crystal  case  functional  Si-As bond distance (bond to the leaving group) [Å]  imaginary frequency magnitude [cm^-1]
the first transition state in the aqueous oxidation of the Si-As bond of SiH2(OH)-AsH2 (a cluster model of arsenic-doped silicon) by peracetic acid  3 further explicit waters, etchant at 1 mol/L, multistep oxidation; at this point: As-O forms and O-O breaks  B3LYP-D4/C-PCM  2.381  508
the third transition state in the aqueous cleavage of the Si-As bond of SiH2(OH)-AsH2 (a cluster model of arsenic-doped silicon) by F⁻  3 further explicit waters, etchant at 1 mol/L, associative path; at this point: H transfer  B3LYP-D4/C-PCM  4.151  1026